First-principles data

When RbKI₂O₆ (Pm) is calculated with LDA (remark: doubtful: it includes the strain energy of another functional's geometry), the mixing enthalpy with respect to Pmn21 RbIO₃ and Pmn21 KIO₃ is 0.779 meV/atom.